DFT results

Q: What does LDA give for Bi2Pd in I4/mmm?
A: The DOS within ~0.2 eV of E_F is 0.398 states/eV per atom and the average Fermi velocity is 9.122 10⁵ m/s.

Task: estimate the LDA result for In in P6₃/mmc, No. 194 (remark: doubtful).
Answer: DOS within ~0.2 eV of E_F 0.440 states/eV per atom and average Fermi velocity 10.61 10⁵ m/s

Task: estimate the BLYP result for Li₂Pt₃B(001) surface in P4₃32, No. 212 (film 8.4 angstroms in thickness).
Answer: DOS within ~0.2 eV of E_F 0.333 states/eV per atom

Task: estimate the r2SCAN+rVV10 result for WGeSi(100) surface in Cmcm, No. 63 (film 9.3 angstroms in thickness).
Answer: DOS within ~0.2 eV of E_F 0.467 states/eV per atom

Task: estimate the r²SCAN result for a slab cut parallel to the (100) plane of Ag₂NiSn (approximately 9 Å thick, indexed in the ordered unit cell, with Cu on the outermost Ni sites).
Answer: DOS within ~0.2 eV of E_F 0.411 states/eV per atom

Q: What does r2SCAN+D3(BJ) give for a two-dimensional structure of Ti₂Te₂P in R3̄m, No. 166 (number of layers: 2)?
A: The DOS within ~0.2 eV of E_F is 0.396 states/eV per atom.

Task: estimate the PBE result for the (111) surface of PtCu3 in Pm-3m (10.8 Å film).
Answer: DOS within ~0.2 eV of E_F 0.381 states/eV per atom

Q: What does r²SCAN give for TaSTe(001) surface in I4̄m2, No. 119 (film 5.2 angstroms in thickness)?
A: The DOS within ~0.2 eV of E_F is 0.447 states/eV per atom.

Task: estimate the PBE result for ZnSnN₂(112̄0) surface in P6̄m2, No. 187 (film 5.5 angstroms in thickness).
Answer: DOS within ~0.2 eV of E_F 0.323 states/eV per atom

Q: What does PBE give for tetragonal Mn₂As(001) surface in P4/nmm, No. 129 (film 19.0 angstroms in thickness)?
A: The DOS within ~0.2 eV of E_F is 0.893 states/eV per atom, the spin polarization around the Fermi energy is -41.68 % and the maximum site-projected spin moment is 3.302 Bohr magnetons.

Q: What does PBEsol give for Co2HfSi2 in I4/mmm?
A: The DOS within ~0.2 eV of E_F is 0.502 states/eV per atom.

Q: What does PBEsol give for FeB(001) surface in Pnma, No. 62 (film 4.0 angstroms in thickness)?
A: The DOS within ~0.2 eV of E_F is 0.413 states/eV per atom, the spin polarization around the Fermi energy is -34.52 % and the maximum site-projected spin moment is 2.306 Bohr magnetons.